amorphous HfO2 with 6.7 OH/nm², (cyclopentadienyl)tris(dimethylamido)hafnium adsorbed on a full inhibitor layer of acetylacetone (enol) (bound by Hacac + OH* → C5H7O2* + H2O; 3.3 per nm²), lateral cell area: 1.19 nm² | r²SCAN+rVV10 (remark: one patch of a glass that a learned potential made) | d_min(H_molecule–H_inhibitor): 2.18 Å | vertical distance of the precursor's Hf above the undisturbed layer's highest heavy atom: 2.4 Å | Bader net charge of the adsorbate: -0.01 e
V_O defect in amorphous In-Zn oxide, In/Zn = 1/1, site mean | HISS (remark: a learned potential made the glass; leaves out levels buried in the valence band, so may be too shallow; some of its traps are shallow in r2SCAN, and may ionise in a larger cell) | occupied defect-state KS energy minus CBM energy, charge 0: -1.38 eV